Calculated properties

## bare Mo(110), reaction MoCl5 → MoCl4* + Cl* at a full inhibitor layer of butanethiol (bound by BuSH → C4H9S* + ½ H2; 5.9 per nm²), 1.54 nm² cell, gas at 10 Pa
transition-state theory on rev-vdW-DF2//r2SCAN+rVV10 results
remark: not checked against measurements; each molecule is taken to wait as the bound ion; from a constrained structure, not a true saddle; its electronic state is in doubt; the inhibitors move aside, over an unknown barrier; the top may be a constrained point on the way into the layer; with estimated vibrations
log10(k<sub>rev</sub>/s⁻¹) at 400 °C: -1.2

## clean (100)-oriented TiN surface, reaction [C2H3O2]* + Zr(NMe2)4 → NMe2* + [C2H3O2]Zr(NMe2)3* (Zr(NMe2)4 = tetrakis(dimethylamido)zirconium) at a full inhibitor layer of acetic acid (bound by AcOH → C2H3O2* + ½ H2; 5.6 per nm²), 10 Pa gas pressure, 1.78 nm² cell
transition-state theory on rev-vdW-DF2//r2SCAN+rVV10 results
remark: not checked against measurements; a higher saddle may lie on the way; an unconfirmed saddle; with estimated vibrations
log10(k<sub>rev</sub>/s⁻¹) at 250 °C: 0.8

## clean Cu(111), reaction C5H7O2* + NH3 → Hacac + NH2* at a full inhibitor layer of acetylacetone (enol) (bound by Hacac → C5H7O2* + ½ H2; 2.7 per nm²), 10 Pa gas pressure, 1.48 nm² cell
transition-state theory on rev-vdW-DF2//r2SCAN+rVV10 results
remark: r2SCAN+rVV10 missed its lab check on layers' densities and losses; other bonds change too
log10(k<sub>rev</sub>/s⁻¹) at 250 °C: 11.8
log10 of the fraction of impinging molecules that react at 250 °C: -6.4

## clean W(110), reaction MoCl5 → MoCl4* + Cl* at a full inhibitor layer of 1-hexene (bound by BuCHCH2 → C6H11* + ½ H2; 3.4 per nm²), 10 Pa gas pressure, 1.48 nm² cell
transition-state theory on rev-vdW-DF2//r2SCAN+rVV10 results
remark: not checked against measurements; from a constrained structure, not a true saddle; other bonds change too; the inhibitors move aside, over an unknown barrier; the rate leaves out the wait in a deeper state, so may be far too fast; the top may be a constrained point on the way into the layer; with estimated vibrations
log10(k<sub>rev</sub>/s⁻¹) at 400 °C: -5.2

## a-Al<sub>2</sub>O<sub>3</sub> with an OH site density of 7.2 sites/nm², reaction [C4H9O3P]H* + HfCl4 → [C4H9O3P]HfCl3* + HCl at a full inhibitor layer of butylphosphonic acid (bound by BuPO3H2 + OH* → PC4H10O3* + H2O; 5.4 per nm²), less one molecule per cell,, 10 Pa gas pressure, 1.11 nm² cell
transition-state theory on r2SCAN+rVV10 results
remark: not checked against measurements; a chelated product may be lower; one patch of a glass that a learned potential made; the reference layer relaxed to a lower form; the slab has a lower form; with estimated vibrations
log10(k<sub>rev</sub>/s⁻¹) at 250 °C: 11.4

## a-Si<sub>3</sub>N<sub>4</sub> with an areal density of 4.3 per nm² for NH<sub>2</sub> and 4.3 per nm² for NH, reaction N-H* + SiH(NMe2)3 → N-SiH(NMe2)2* + HNMe2 (SiH(NMe2)3 = tris(dimethylamino)silane), 10 Pa gas pressure, 1.16 nm² cell
transition-state theory on optB88-vdW//r2SCAN+rVV10 results
remark: r2SCAN+rVV10 missed its lab check on sticking probabilities; its edge-sharing tetrahedra may be unusually reactive; one patch of a glass that a learned potential made; the slab has a lower form
log10(k<sub>rev</sub>/s⁻¹) at 250 °C: -1.3
log10 of the fraction of impinging molecules that react at 250 °C: -9.9

## clean Ru(0001), reaction TiI4 → TiI3* + I*, 10 Pa gas pressure, 1.01 nm² cell
transition-state theory on r2SCAN+rVV10 results
remark: this method missed its lab check on sticking probabilities; a lower path may exist; other bonds change too
log10(k<sub>rev</sub>/s⁻¹) at 250 °C: 9.4

## a-HfO<sub>2</sub> with an OH site density of 6.7 sites/nm², reaction O-H* + HfCp(NMe2)3 → O-Hf(C5H5)(NMe2)2* + HNMe2 (HfCp(NMe2)3 = (cyclopentadienyl)tris(dimethylamido)hafnium) at a full inhibitor layer of 3-hexyne (bound by hexyne + H* → C6H11*; 2.5 per nm²), less one molecule per cell,, 10 Pa gas pressure, 1.19 nm² cell
transition-state theory on optB88-vdW//r2SCAN+rVV10 results
remark: not checked against measurements; a spectator ligand has slipped on or left its metal; one patch of a glass that a learned potential made; with estimated vibrations
log10(k<sub>rev</sub>/s⁻¹) at 250 °C: 12.2